First-principles data

Within TASK on r2SCAN geometries, substitutionally W-doped Zn2SnO4 (P4122) (6.25% of Zn sites, 1.5×10²¹ cm⁻³) (periodic supercell, dopant charge state q = 0, site next to 6 O, undoped r2SCAN cell parameters, site point group 2, SOC not included) (remark: not checked against measurements) is found to have a share of the conduction band edge on W of 8.4 % and a spin splitting of the conduction band edge (minority minus majority) of 0.022 eV.